| Crystal | Symmetry | Case | experiment | Method | Remark | Result |
|---|---|---|---|---|---|---|
| SnPbHgMgTe$_4$ | P2/m | - | - | MACE-MPA-0 (machine-learned potential) | - | polycrystalline shear modulus in the Voigt-Reuss-Hill approximation 13.69 GPa; aggregate Young's modulus Y (VRH) 36.84 GPa; polycrystalline Poisson's ratio ν (Hill average) 0.345; polycrystalline longitudinal sound velocity 2.865 km/s; polycrystalline shear wave velocity 1.392 km/s; elastic Debye temperature θ$_D$ 148.0 K |
| PdSiS | Pca21 | - | - | PET-MAD-S 1.6 (machine-learned potential) | - | polycrystalline shear modulus in the Voigt-Reuss-Hill approximation 65.35 GPa; aggregate Young's modulus Y (VRH) 165.8 GPa; polycrystalline Poisson's ratio ν (Hill average) 0.269; polycrystalline longitudinal sound velocity 6.096 km/s; polycrystalline shear wave velocity 3.428 km/s; elastic Debye temperature θ$_D$ 445.4 K |
| In$_2$Ni$_3$AgZr$_2$ | P-4m2 | - | - | SevenNet-0 (machine-learned potential) | doubtful: it relaxed to a cell whose proportions differ from the given one's by over 8% | polycrystalline shear modulus in the Voigt-Reuss-Hill approximation 20.25 GPa; aggregate Young's modulus Y (VRH) 57.81 GPa; stiffness matrix element C11 159.3 GPa; stiffness matrix element C12 103.5 GPa; stiffness matrix element C13 128.3 GPa; stiffness matrix element C33 162.2 GPa |
| SrBaGe$_2$Se$_4$ | P2/m | same cell size and shape as BaSrSn$_2$Se$_4$ | - | PET-MAD-S 1.6 (machine-learned potential) | - | polycrystalline shear modulus in the Voigt-Reuss-Hill approximation 24.74 GPa; aggregate Young's modulus Y (VRH) 60.31 GPa; polycrystalline Poisson's ratio ν (Hill average) 0.218; polycrystalline longitudinal sound velocity 3.855 km/s; polycrystalline shear wave velocity 2.313 km/s; elastic Debye temperature θ$_D$ 243.1 K |
| Ce-Cu-Pt-In compound Ce4CuPt3In2 | Amm2 | - | - | PET-OMat-S (machine-learned potential) | - | polycrystalline shear modulus in the Voigt-Reuss-Hill approximation 33.66 GPa; aggregate Young's modulus Y (VRH) 89.14 GPa; polycrystalline Poisson's ratio ν (Hill average) 0.324; polycrystalline longitudinal sound velocity 3.541 km/s; polycrystalline shear wave velocity 1.806 km/s; elastic Debye temperature θ$_D$ 211.3 K |
| MgCd2ZnS4 | P-42m | on the lattice of MgCd2ZnSe4 | - | GGA-PBEsol | - | polycrystalline shear modulus in the Voigt-Reuss-Hill approximation 21.94 GPa; aggregate Young's modulus Y (VRH) 53.74 GPa; stiffness matrix element C11 53.08 GPa; stiffness matrix element C12 22.38 GPa; stiffness matrix element C13 22.79 GPa |
| Sn$_2$Ag$_3$Ni$_3$ | P4mm | - | - | PET-OMat-S (machine-learned potential) | doubtful: it relaxed to a cell whose proportions differ from the given one's by over 8% | polycrystalline shear modulus in the Voigt-Reuss-Hill approximation 22.64 GPa; aggregate Young's modulus Y (VRH) 63.06 GPa; stiffness matrix element C11 127.4 GPa; stiffness matrix element C12 80.12 GPa; stiffness matrix element C13 90.78 GPa; stiffness matrix element C33 104.5 GPa |
| Ir$_2$Nb$_5$Ta | P-4m2 | - | - | SevenNet-l3i5 (machine-learned potential) | - | polycrystalline shear modulus in the Voigt-Reuss-Hill approximation 43.64 GPa; aggregate Young's modulus Y (VRH) 123.2 GPa; stiffness matrix element C11 304.3 GPa; stiffness matrix element C12 196.9 GPa; stiffness matrix element C13 195.1 GPa; stiffness matrix element C33 290.6 GPa |
| BiTlKH | P3m1 | same cell size and shape as KInBiH | - | GGA-PBEsol | - | polycrystalline shear modulus in the Voigt-Reuss-Hill approximation 10.43 GPa; aggregate Young's modulus Y (VRH) 26.69 GPa; stiffness matrix element C11 54.55 GPa; stiffness matrix element C12 24.69 GPa; stiffness matrix element C13 11.48 GPa; stiffness matrix element C33 16.71 GPa |
| Au7Al | Fm-3m | - | - | PET-OMat-S (machine-learned potential) | - | polycrystalline shear modulus in the Voigt-Reuss-Hill approximation 14.59 GPa; aggregate Young's modulus Y (VRH) 42.28 GPa; stiffness matrix element C11 145.4 GPa; stiffness matrix element C12 133.3 GPa; stiffness matrix element C44 25.96 GPa; polycrystalline Poisson's ratio ν (Hill average) 0.449 |
| InAlSi$_2$Te$_6$ | P312 | - | - | rev-vdW-DF2 | - | polycrystalline shear modulus in the Voigt-Reuss-Hill approximation 16.15 GPa; aggregate Young's modulus Y (VRH) 40.55 GPa; stiffness matrix element C11 82.89 GPa; stiffness matrix element C12 26.30 GPa; stiffness matrix element C13 9.60 GPa |
| In$_2$AuNi$_2$Cu | Cmmm | - | - | PET-OMat-S (machine-learned potential) | - | polycrystalline shear modulus in the Voigt-Reuss-Hill approximation 32.65 GPa; aggregate Young's modulus Y (VRH) 87.86 GPa; polycrystalline Poisson's ratio ν (Hill average) 0.345; polycrystalline longitudinal sound velocity 3.816 km/s; polycrystalline shear wave velocity 1.854 km/s; elastic Debye temperature θ$_D$ 238.0 K |
| Ag$_3$Pt$_2$ | I4/mmm | - | - | SevenNet-0 (machine-learned potential) | - | polycrystalline shear modulus in the Voigt-Reuss-Hill approximation 25.79 GPa; aggregate Young's modulus Y (VRH) 72.82 GPa; stiffness matrix element C11 227.8 GPa; stiffness matrix element C12 80.30 GPa; stiffness matrix element C13 119.0 GPa; stiffness matrix element C33 155.0 GPa |
| Pt$_7$Ta$_6$ | R-3m | - | - | EAM (force field) | - | polycrystalline shear modulus in the Voigt-Reuss-Hill approximation 45.68 GPa; aggregate Young's modulus Y (VRH) 126.9 GPa; stiffness matrix element C11 263.3 GPa; stiffness matrix element C12 157.6 GPa; stiffness matrix element C13 152.0 GPa; stiffness matrix element C33 260.4 GPa |
| In$_5$Ir$_2$ | C2/c | - | - | PET-OMat-S (machine-learned potential) | - | polycrystalline shear modulus in the Voigt-Reuss-Hill approximation 30.22 GPa; aggregate Young's modulus Y (VRH) 81.48 GPa; polycrystalline Poisson's ratio ν (Hill average) 0.348; polycrystalline longitudinal sound velocity 3.484 km/s; polycrystalline shear wave velocity 1.681 km/s; elastic Debye temperature θ$_D$ 203.1 K |
| Ba$_4$SbTe$_2$F | I4/mmm | - | - | PET-MAD-S 1.6+D3(BJ) (machine-learned potential) | - | polycrystalline shear modulus in the Voigt-Reuss-Hill approximation 19.81 GPa; aggregate Young's modulus Y (VRH) 48.17 GPa; stiffness matrix element C11 79.08 GPa; stiffness matrix element C12 8.07 GPa; stiffness matrix element C13 6.98 GPa; stiffness matrix element C33 55.55 GPa |
| FeYGe | P4/nmm | - | - | MACE-MPA-0 (machine-learned potential) | doubtful: it relaxed to a cell whose proportions differ from the given one's by over 8% | polycrystalline shear modulus in the Voigt-Reuss-Hill approximation 33.15 GPa; aggregate Young's modulus Y (VRH) 86.41 GPa; stiffness matrix element C11 128.8 GPa; stiffness matrix element C12 63.32 GPa; stiffness matrix element C13 57.14 GPa; stiffness matrix element C33 76.14 GPa |
| Be$_3$CdS$_3$Se | Pmm2 | - | - | PET-OMAD-S (machine-learned potential) | - | polycrystalline shear modulus in the Voigt-Reuss-Hill approximation 41.28 GPa; aggregate Young's modulus Y (VRH) 105.4 GPa; polycrystalline Poisson's ratio ν (Hill average) 0.277; polycrystalline longitudinal sound velocity 5.922 km/s; polycrystalline shear wave velocity 3.289 km/s; elastic Debye temperature θ$_D$ 423.2 K |
| CrPtF6 | P-1 | - | - | SevenNet-0 (machine-learned potential) | doubtful | polycrystalline shear modulus in the Voigt-Reuss-Hill approximation 21.24 GPa; aggregate Young's modulus Y (VRH) 53.53 GPa; Γ-point frequency of the computational cell's topmost phonon branch 568.5 1/cm; polycrystalline Poisson's ratio ν (Hill average) 0.260; polycrystalline longitudinal sound velocity 3.381 km/s; polycrystalline shear wave velocity 1.926 km/s |
| PbCu$_3$ | R-3m | - | - | EAM (force field) | - | polycrystalline shear modulus in the Voigt-Reuss-Hill approximation 27.53 GPa; aggregate Young's modulus Y (VRH) 78.50 GPa; relative energy E$_{rel}$ (reference: Pmmn structure) -16.99 meV per atom; polycrystalline Poisson's ratio ν (Hill average) 0.426; polycrystalline longitudinal sound velocity 4.417 km/s; polycrystalline shear wave velocity 1.589 km/s |
| PdCa$_4$Se$_6$ | R-3c | - | - | GGA-PBEsol | - | polycrystalline shear modulus in the Voigt-Reuss-Hill approximation 12.37 GPa; aggregate Young's modulus Y (VRH) 33.63 GPa; stiffness matrix element C11 65.19 GPa; stiffness matrix element C12 32.69 GPa; stiffness matrix element C13 22.68 GPa |
| Cd$_4$ZnSe$_2$Te$_3$ | Cm | - | - | PET-MAD-S 1.6 (machine-learned potential) | - | polycrystalline shear modulus in the Voigt-Reuss-Hill approximation 15.83 GPa; aggregate Young's modulus Y (VRH) 42.17 GPa; polycrystalline Poisson's ratio ν (Hill average) 0.332; polycrystalline longitudinal sound velocity 3.340 km/s; polycrystalline shear wave velocity 1.676 km/s; elastic Debye temperature θ$_D$ 178.0 K |
| W2N | P-31m | on the lattice of Cr2N | W2N (fcc, Fm-3m): Young's modulus 388 GPa (N-deficient film, residual compressive stress 1.78 GPa) | MACE-MPA-0 (machine-learned potential) | - | polycrystalline shear modulus in the Voigt-Reuss-Hill approximation 205.1 GPa; aggregate Young's modulus Y (VRH) 571.3 GPa; stiffness matrix element C11 1103 GPa; stiffness matrix element C12 679.3 GPa; stiffness matrix element C13 834.6 GPa; stiffness matrix element C33 1175 GPa |
| CdKCO$_3$Cl | P-6m2 | - | - | SevenNet-l3i5+D3(BJ) (machine-learned potential) | - | polycrystalline shear modulus in the Voigt-Reuss-Hill approximation 17.38 GPa; aggregate Young's modulus Y (VRH) 46.54 GPa; stiffness matrix element C11 89.11 GPa; stiffness matrix element C12 56.64 GPa; stiffness matrix element C13 21.23 GPa; stiffness matrix element C33 71.05 GPa |
| CdIrF6 | R-3 | - | - | SevenNet-0 (machine-learned potential) | - | polycrystalline shear modulus in the Voigt-Reuss-Hill approximation 12.18 GPa; aggregate Young's modulus Y (VRH) 29.31 GPa; stiffness matrix element C11 26.72 GPa; stiffness matrix element C12 2.12 GPa; stiffness matrix element C13 16.13 GPa; stiffness matrix element C33 44.78 GPa |
| OsS$_2$Cl$_{12}$ | C2/m | - | - | rVV10 | - | polycrystalline shear modulus in the Voigt-Reuss-Hill approximation 4.08 GPa; aggregate Young's modulus Y (VRH) 10.87 GPa; polycrystalline Poisson's ratio ν (Hill average) 0.333 |
| InNb$_{15}$ | Pm-3m | - | - | PET-OMat-S (machine-learned potential) | - | polycrystalline shear modulus in the Voigt-Reuss-Hill approximation 18.99 GPa; aggregate Young's modulus Y (VRH) 54.80 GPa; stiffness matrix element C11 218.5 GPa; stiffness matrix element C12 129.9 GPa; stiffness matrix element C44 9.88 GPa; polycrystalline Poisson's ratio ν (Hill average) 0.443 |
| CoInS$_2$ | R-3m | same cell size and shape as AuCoS$_2$ | - | GGA-PBEsol | doubtful: a control may not isolate what it is meant to, or may not be quite as described | polycrystalline shear modulus in the Voigt-Reuss-Hill approximation 33.22 GPa; aggregate Young's modulus Y (VRH) 92.34 GPa; stiffness matrix element C44 12.28 GPa |
| Ti2Co4InAl | P4/mmm | - | - | MACE-MPA-0 (machine-learned potential) | - | polycrystalline shear modulus in the Voigt-Reuss-Hill approximation 72.27 GPa; aggregate Young's modulus Y (VRH) 188.2 GPa; stiffness matrix element C11 252.3 GPa; stiffness matrix element C12 97.13 GPa; stiffness matrix element C13 130.8 GPa; stiffness matrix element C33 204.4 GPa |
| HgZn$_2$S$_2$Te | I-4m2 | - | - | PET-OMat-S (machine-learned potential) | - | polycrystalline shear modulus in the Voigt-Reuss-Hill approximation 22.22 GPa; aggregate Young's modulus Y (VRH) 58.29 GPa; stiffness matrix element C11 89.21 GPa; stiffness matrix element C12 22.81 GPa; stiffness matrix element C13 42.77 GPa; stiffness matrix element C33 69.36 GPa |
| cubic BaTiO3 | Pm-3m | - | Young's modulus 120 GPa (cubic, ceramic, above Tc), C11 214 GPa (cubic), C12 140 GPa (cubic), C44 108 GPa (cubic, single crystal, paraelectric phase); BaTiO3 (P4mm): shear modulus 37 GPa (298 K) | r²SCAN | - | polycrystalline shear modulus in the Voigt-Reuss-Hill approximation 118.7 GPa; aggregate Young's modulus Y (VRH) 292.1 GPa; stiffness matrix element C11 315.5 GPa; stiffness matrix element C12 113.0 GPa; stiffness matrix element C44 132.0 GPa |
| Cr2As | Fm-3m | - | - | PET-OMat-S (machine-learned potential) | not the ground state | polycrystalline shear modulus in the Voigt-Reuss-Hill approximation 50.08 GPa; aggregate Young's modulus Y (VRH) 131.7 GPa; Γ-point frequency of the computational cell's topmost phonon branch 297.9 1/cm; polycrystalline Poisson's ratio ν (Hill average) 0.315; polycrystalline longitudinal sound velocity 5.418 km/s; polycrystalline shear wave velocity 2.818 km/s |